orthorhombic Pd2GeIn (C222) by SCAN → density of electronic states g(E) within roughly 0.2 eV on either side of the Fermi level 0.477 states/eV per atom, ⟨vF⟩ 5.910 10⁵ m/s
orthorhombic NbTaSi2 (Pmm2), -3% [001] uniaxial strain by SCAN → density of electronic states g(E) within roughly 0.2 eV on either side of the Fermi level 0.365 states/eV per atom, ⟨vF⟩ 7.366 10⁵ m/s
tetragonal Mg6Zn2CN (P4/mmm), biaxial ε∥ = -1.6%, (100) plane by DFT (PBE) → density of electronic states g(E) within roughly 0.2 eV on either side of the Fermi level 0.328 states/eV per atom, E_strain 3.387 meV/atom, ⟨σ∥⟩ (tension positive) -2.140 GPa
tetragonal GaInB2As4 (P4/mmm) by DFT-LDA (remark: doubtful) → density of electronic states g(E) within roughly 0.2 eV on either side of the Fermi level 0.495 states/eV per atom
orthorhombic WAg (Cmmm) by DFT (PBE) → density of electronic states g(E) within roughly 0.2 eV on either side of the Fermi level 0.692 states/eV per atom, ⟨vF⟩ 5.631 10⁵ m/s
rhombohedral Cu2SnMoSe6 (R3), same cell size and shape as Cu2SnMoS6 by r2SCAN meta-GGA → density of electronic states g(E) within roughly 0.2 eV on either side of the Fermi level 0.368 states/eV per atom
monoclinic CrFeBr4 (Cm) by rev-vdW-DF2 → density of electronic states g(E) within roughly 0.2 eV on either side of the Fermi level 0.733 states/eV per atom, near-EF spin polarization -41.05 %, largest on-site spin moment 3.615 μ_B
orthorhombic MoPt2 (Immm), biaxial ε∥ = +2.4%, (001) plane by DFT (PBE) → density of electronic states g(E) within roughly 0.2 eV on either side of the Fermi level 0.689 states/eV per atom, ⟨vF⟩ 4.817 10⁵ m/s, E_strain 27.94 meV/atom, ⟨σ∥⟩ (tension positive) 11.71 GPa